crystal & case & method & quadrupole coupling eQVzz/h of ⁶⁹Ga [MHz] & field-gradient asymmetry η & net spin on the atom (in its Voronoi cell) [electrons] & net s spin on the atom (in its PAW sphere) [electrons] & net p spin on the atom (in its PAW sphere) [electrons] & net d spin on the atom (in its PAW sphere) [electrons] \\
\hline
gallium mononitride & complex of a cadmium substitutional on gallium and a phosphorus substitutional on nitrogen (CdGa–PN), charge 0, spin 1/2, about Cs symmetry, nucleus: Ga with 3 N at 1.92 to 1.93 Å and 1 P at 2.23 Å, 2.23 Å from the atom with the most spin & hybrid DFT (HSE06) & 14.0 & 0.48 & 0.005 & -0.003 & -0.004 & 0.006 \\